Computed values

compound & case & method & remark & E$_{B}$(Al 2p3/2) (adsorbate-free surface E$_{vac}$ = 0, calibrated to one experimental line) [eV] \\
\hline
clean (0001) face of Al$_{2}$O$_{3}$ in the alpha phase & surface Al atom (bonded to 3 O, and to C of the adsorbate; 0.4 Å above the adsorbate-free surface's top heavy atom) beside intact adsorbed ZrCp(NMe2)3, surface coverage 0.73 nm⁻² & r2SCAN ΔSCF on r2SCAN+rVV10 geometries & its lab check passed, but had no case like this; partly dissociated, with a bond stretched by over 18%; its calibration, in a metal, may not carry over; at best metastable, as a reacted form is lower & 78.26 \\